compound & system & theory & remark & γDW (shear, Frenkel-Kontorova) [eV/nm] & FK-model line energy of a tensile stacking boundary [eV/nm] & Frenkel–Kontorova soliton width for a tensile wall [nm] \\
\hline
GaSe-type AlSe in a parallel bilayer, interlayer slip from the AbbA BccB to the AbbA CaaC stacking & site letters run upward through the stack, cations lowercase and anions uppercase & r²SCAN+rVV10 & not checked against measurements & 0.638 & 1.042 & 7.73 \\
pair of identically oriented GaSe monolayers undergoing interlayer slip from AbbA BccB to AbbA CaaC stacking & under +4% biaxial strain, stacking listed bottom to top, anions in uppercase & LDA & not checked against measurements & 0.746 & 1.147 & 5.43 \\